Simulation summary

We ran r2SCAN+rVV10 on the etch step (*O)SiF3 + NF3(g) → *ONF2 + SiF4(g) (NF3 breaking the last Si-O back bond; once the site has reacted with 2 HF) on amorphous SiO₂ with a surface F coverage of 4.1 nm⁻² (initial d(Si-F) = 1.56, 1.57, 1.57 Å and d(Si-O) = 1.60 Å at the reacting Si, 1.60 Å bond broken, cell area 1.45 nm²) (remark: one edge is a state of the slab's back; one patch of a glass that a learned potential made; one site of one small amorphous model; the surface is metastable, as it has a lower form) and found that its theoretical gap of the thin slab with its surface states (before the step) is 6.56 eV and its theoretical gap of the thin slab with its surface states (after the step, with any gaseous product gone) is 6.06 eV.